r²SCAN+rVV10 run on Al (100) (Fm-3m)/SnTe (100) (Fm-3m) interface (remark: this method failed a lab check: work of separation) finished: ideal work of separation (W_sep) = 0.784 J/m²
r²SCAN+rVV10 run on BaMoO3 (110) (Pm-3m)/PtSn (10-10) (P63/mmc) interface finished: ideal work of separation (W_sep) = 1.30 J/m², shortest interfacial contact distance = 2.88 Å, contact potential V_c = -0.951 eV
r²SCAN+rVV10 run on Ag2F (10-10) (P-3m1)/MgMoN2 (10-12) (P63/mmc) interface finished: shortest interfacial contact distance = 2.09 Å, interface dipole = 0.427 eV
r²SCAN+rVV10 with HSE06 band edges run on Pt (111) coating on HfO2 (101) (tetragonal zirconia structure) finished: electron Schottky barrier = 3.25 eV; vs lab value: Pt on HfO2: Schottky barrier for electrons 3.3 eV (film, from band gap minus valence band offset, XPS)
r²SCAN+rVV10 run on NiGe (001) (Pnma)/WC (10-10) (P-6m2) interface finished: ideal work of separation (W_sep) = 2.98 J/m², shortest interfacial contact distance = 1.94 Å, contact potential V_c = -0.929 eV
r²SCAN+rVV10 run on InBO3 (10-11) (R-3c)/InTaO4 (010) (P2/c) interface finished: ideal work of separation (W_sep) = 1.32 J/m², shortest interfacial contact distance = 2.06 Å, interface dipole = -0.159 eV
r²SCAN+rVV10 run on Y5Ge3 (10-10) (P63/mcm)/MgAl2C2 (10-11) (P-3m1) interface (remark: this method failed a lab check: work of separation) finished: ideal work of separation (W_sep) = 1.67 J/m²
HSE06 with spin–orbit coupling run on Cd0.3125Mg0.6875S0.1875Te0.8125–Hg0.375Mg0.625S0.4375Te0.5625 heterointerface, coherently strained to (001)-oriented MgSe0.5625Te0.4375 finished: conduction band lineup (Hg0.375Mg0.625S0.4375Te0.5625 measured from Cd0.3125Mg0.6875S0.1875Te0.8125) = -0.730 eV, valence band lineup (Cd0.3125Mg0.6875S0.1875Te0.8125 measured from Hg0.375Mg0.625S0.4375Te0.5625) = 0.0726 eV, theoretical E_g(Cd0.3125Mg0.6875S0.1875Te0.8125) = 2.19 eV, theoretical E_g(Hg0.375Mg0.625S0.4375Te0.5625) = 1.54 eV
r²SCAN+rVV10 run on Ba2ZnO3 (010) (C2/c)/BaSnO3 (110) (Pm-3m) interface, coincidence cell 2 finished: ideal work of separation (W_sep) = 0.674 J/m², shortest interfacial contact distance = 2.56 Å, interface dipole = -1.97 eV
r²SCAN+rVV10 run on Sr (10-11) (P63/mmc)/IrO2 (100) (P42/mnm) interface, coincidence cell 3 finished: ideal work of separation (W_sep) = 5.22 J/m², shortest interfacial contact distance = 2.22 Å, contact potential V_c = -3.61 eV
r²SCAN+rVV10 run on MgO (100) (Fm-3m)/SrTe (100) (Fm-3m) interface finished: ideal work of separation (W_sep) = 0.413 J/m², shortest interfacial contact distance = 2.71 Å, interface dipole = -0.636 eV
r²SCAN+rVV10 run on HfW2 (111) (Fd-3m)/Nb2AlC (0001) (P63/mmc) interface finished: ideal work of separation (W_sep) = 6.51 J/m², shortest interfacial contact distance = 2.83 Å, contact potential V_c = 0.266 eV
r²SCAN+rVV10 with HSE06 band edges run on Ni(111) on NaTaO3(001) (orthorhombic perovskite structure) finished: electron Schottky barrier = 0.390 eV
r²SCAN+rVV10 with HSE06 band edges run on R-3m NaErS2(10-14) on P63/mmc MoSe2(0001) (remark: 4f levels left out) finished: valence band lineup (NaErS2 measured from MoSe2) = -0.448 eV, conduction band lineup (NaErS2 measured from MoSe2) = 1.29 eV
r²SCAN+rVV10 run on Ti5Si3 (10-10) (P63/mcm)/TiAlN2 (001) (P4/mmm) [rock salt (100)] interface finished: ideal work of separation (W_sep) = 3.57 J/m², shortest interfacial contact distance = 2.17 Å, contact potential V_c = 2.00 eV
r²SCAN+rVV10 run on P63/mmc C(0001) on R-3 MgPdF6(0001) finished: shortest interfacial contact distance = 2.94 Å, interface dipole = -4.02 eV